Simulation summary

Calculations on WCr2PtC (P4/mmm) with PBEsol+DMFT yield a largest local d moment surviving at long times in the paramagnet of 0.807 μ_B, a highest instantaneous on-site magnetic moment of the d electrons of 2.166 μ_B and a quasiparticle mass enhancement of 1.671.

With PBEsol+DMFT, we obtain for trigonal La1 Mn1 O6 Sb1 (P312) ((0001) in-plane biaxial strain of +1%) a largest local d moment surviving at long times in the paramagnet of 2.979 μ_B and a highest instantaneous on-site magnetic moment of the d electrons of 3.178 μ_B.